DFT results

- reaction Ru(dmbd)(CO)3* + O* → Ru(dmbd)(CO)2* + CO2* on Ru(10-15), dmbd: 2,3-dimethylbutadiene: harmonic transition-state theory on rev-vdW-DF2 (remark: this method missed its lab check on barriers; a bond is so stretched that an adsorbate may be little more than its pieces; the barrier may be far too high, as the path may not begin at the reactant's lowest pose; only an estimate, as no saddle converged) log10 of the backward rate constant in s⁻¹ (300 °C, per site at unit coverages) 0.1
- the reaction Ir(hfac)(CO)2* → Ir(hfac)(CO)* + CO* on Ir(100), hfac: hexafluoroacetylacetonate: harmonic transition-state theory on rev-vdW-DF2 (remark: this method missed its lab check on barriers; a bond is so stretched that an adsorbate may be little more than its pieces; the barrier may be too low, as DFT didn't follow the whole path; it probably has a faster way to split) log10 of the backward rate constant in s⁻¹ (300 °C, per site at unit coverages) 3.8
- the reaction SiH3Cl* → SiH2Cl* + H* on Si-terminated PtSi(011) (axes b < a < c) precovered with 15.8 Si per nm², 1.58 nm² cell: harmonic transition-state theory on rev-vdW-DF2 (remark: this method missed its lab check on clean surfaces' barriers; the surface itself rearranges; the layer rearranges into a lower form than its reference; an adsorbed state may be short-lived; the search may have missed a lower arrangement of the layer) log10 of the backward rate constant in s⁻¹ (300 °C, per site at unit coverages) -2.7
- the reaction Si3H8* → SiH3SiHSiH3* + H* on Ni/Si-terminated NiSi(111) precovered with 2.6 PF3 per nm², 1.16 nm² cell: harmonic transition-state theory on r2SCAN+rVV10//rev-vdW-DF2 (remark: the same calculation in rev-vdW-DF2 missed its lab check on clean surfaces' barriers) log10 of the backward rate constant in s⁻¹ (300 °C, per site at unit coverages) -0.6